Computed values

[SevenNet-0 (machine-learned potential)] Sr3Ru2O7 in I4/mmm, uniaxially strained by -4.5% along [110]: energy relative to the unstrained cell = 10.81 meV/atom, uniaxial stress, positive in tension = -5.785 GPa
[PET-OMat-S (machine-learned potential)] Cd4SeTe3 in R3m, (10-10) biaxial strain, ε = +2%: energy relative to the unstrained cell = 4.913 meV/atom, mean in-plane stress, positive in tension = 1.131 GPa
[PET-OMAD-S+D3(BJ) (machine-learned potential)] Sc3InN4 in C2/m, biaxially strained by -1.5% in the (001) plane, cell otherwise fixed: energy relative to the unstrained cell = 8.264 meV/atom, mean in-plane stress, positive in tension = -8.149 GPa
[PET-OMat-S (machine-learned potential)] SnSi2C3 in Cm, (001) biaxial strain, ε = +1.5%: energy relative to the unstrained cell = 7.156 meV/atom, mean in-plane stress, positive in tension = 6.019 GPa
[GFN1-xTB (tight binding)] InGa2AlAs4 in R3m, -2% uniaxial strain along [0001]: energy relative to the unstrained cell = 2.376 meV/atom, uniaxial stress, positive in tension = -1.617 GPa
[PET-OMat-S (machine-learned potential)] TaS2, sheet, +2% biaxial strain in its plane: energy relative to the unstrained cell = 11.31 meV/atom, mean in-plane stress, positive in tension = 2.758 N/m
[PET-OMAD-S+D3(BJ) (machine-learned potential)] α-PbO2, (100) biaxial strain, ε = +1%: energy relative to the unstrained cell = 0.693 meV/atom, mean in-plane stress, positive in tension = 0.836 GPa
[EAM (force field)] L10 NiFe in P4/mmm, (001) biaxial strain, ε = -3%: energy relative to the unstrained cell = 12.92 meV/atom, mean in-plane stress, positive in tension = -7.407 GPa
[MACE-MPA-0 (machine-learned potential)] K3Sb2Cl9 in P321, (0001) biaxial strain, ε = -3%: energy relative to the unstrained cell = 3.159 meV/atom, mean in-plane stress, positive in tension = -0.496 GPa
[DFT-PBE] WMoAl10 in P312, under +2.25% shear between [11-20] and [1-100] (remark: doubtful): energy relative to the unstrained cell = 2.025 meV/atom
[revPBE+D3(BJ)] rhombohedral Sb in R-3m, (0001) biaxial strain, ε = -0.5%: energy relative to the unstrained cell = 0.597 meV/atom, mean in-plane stress, positive in tension = -0.419 GPa
[PET-OMat-S+D3(BJ) (machine-learned potential)] cubic Rb2MnF6, (111) biaxial strain, ε = -1.6%: energy relative to the unstrained cell = 0.951 meV/atom, mean in-plane stress, positive in tension = -0.551 GPa
[rigid-ion Morse (force field)] Mg5ZnO6 in P31m, (10-10) biaxial strain, ε = +2%: energy relative to the unstrained cell = 3.864 meV/atom, mean in-plane stress, positive in tension = 2.731 GPa
[DFT-r2SCAN] Lu4Ti3O12 in R-3, biaxially strained by -3% in the (0001) plane, cell otherwise fixed: energy relative to the unstrained cell = 38.03 meV/atom, mean in-plane stress, positive in tension = -18.58 GPa
[PET-MAD-S 1.6 (machine-learned potential)] InAlNSb in R3m, -2.25% uniaxial strain along [1-100], other dimensions held: energy relative to the unstrained cell = 3.485 meV/atom, uniaxial stress, positive in tension = -2.403 GPa
[PET-MAD-S 1.6 (machine-learned potential)] TaTi4C5 in R-3m, (0001) biaxial strain, ε = -0.75%: energy relative to the unstrained cell = 1.897 meV/atom, mean in-plane stress, positive in tension = -3.886 GPa
[PBE+D3] Bi6Te5Se in P3m1, -3% biaxial strain in the (0001) plane (remark: doubtful: it includes the strain energy of another functional's geometry): energy relative to the unstrained cell = 21.66 meV/atom
[GFN1-xTB (tight binding)] SnSi5Ge6 in Pmm2, uniaxially strained by -1.5% along [010]: energy relative to the unstrained cell = 1.667 meV/atom, uniaxial stress, positive in tension = -1.530 GPa
[DFT-PBEsol] In8P3As2Sb3 in Pm, +3% biaxial strain in the (100) plane, other dimensions held (remark: doubtful): energy relative to the unstrained cell = 18.93 meV/atom
[DFT-PBEsol] AgCu5Sn2 in Pm, biaxially strained by +2% in the (010) plane, cell otherwise fixed: energy relative to the unstrained cell = 7.893 meV/atom, mean in-plane stress, positive in tension = 4.378 GPa
[Stillinger-Weber (force field)] Zn2SSe in P3m1, (0001) biaxial strain, ε = +2.4%: energy relative to the unstrained cell = 9.984 meV/atom, mean in-plane stress, positive in tension = 3.080 GPa
[PBEsol+D3(BJ)] Bi3SbTe6 in Pm, (001) biaxial strain, ε = +1.5% (remark: doubtful: it includes the strain energy of another functional's geometry): energy relative to the unstrained cell = 7.609 meV/atom
[DFT-PBEsol] BaPb2Zr3O9 in Amm2, under uniaxial strain of +3% in the [100] direction, other dimensions fixed: energy relative to the unstrained cell = 9.812 meV/atom, uniaxial stress, positive in tension = 7.285 GPa
[PET-OMat-S (machine-learned potential)] Ba2SnTiO6 in Amm2, uniaxially strained by -1.5% along [010]: energy relative to the unstrained cell = 2.010 meV/atom, uniaxial stress, positive in tension = -3.048 GPa
[DFT-PBEsol] Cu3PS2Se2 in C2, under +6.75% shear between [100] and [010]: energy relative to the unstrained cell = 11.94 meV/atom, shear stress = 3.061 GPa
[DFT (LDA)] antifluorite Na2O, under +4.5% shear between [001] and [110]: energy relative to the unstrained cell = 2.526 meV/atom, shear stress = 1.352 GPa
[DFT-r2SCAN] Pt8GeSi7 in Pm, (010) biaxial strain, ε = -2.25% (remark: doubtful): energy relative to the unstrained cell = 11.96 meV/atom
[GFN1-xTB (tight binding)] In3AlN4 in C2/m, +1% uniaxial strain along [001]: energy relative to the unstrained cell = 1.009 meV/atom, uniaxial stress, positive in tension = 2.302 GPa
[DFT-r2SCAN] Ge4SSe3 in Pm, uniaxially strained by +1.2% along [100] (remark: doubtful: it includes the strain energy of another functional's geometry): energy relative to the unstrained cell = -1.061 meV/atom
[rigid-ion Morse (force field)] SnGeO4 in Cmmm, (010) biaxial strain, ε = -3%: energy relative to the unstrained cell = 42.76 meV/atom, mean in-plane stress, positive in tension = -22.89 GPa
[bond-order (force field)] wurtzite CdSe in P63mc, +1% uniaxial strain along [0001]: energy relative to the unstrained cell = 0.580 meV/atom, uniaxial stress, positive in tension = 0.679 GPa
[DFT-r2SCAN] SiO2 in P6222, +2% biaxial strain in the (10-10) plane (remark: doubtful): energy relative to the unstrained cell = 7.240 meV/atom